Calculated properties

Calculations on Pb₄SSeTe₂ [Imma, no. 74] (Imma configuration, 62% heteroatomic pairs) with r2SCAN meta-GGA yield an E_form of -0.55 eV atom⁻¹.
With RPA@r²SCAN, we obtain for calcium titanium sulfide [Pm3̄m, no. 221] an E_form of -1.58 eV atom⁻¹.
Calculations on TiNb₂AlC₂ [P6₃/mmc, no. 194] with DFT (PBEsol) yield an E_form of -0.74 eV atom⁻¹.
Calculations on ZrRhGa [P6̄2m, no. 189] with vdW-DF-cx yield an E_form of -0.85 eV atom⁻¹.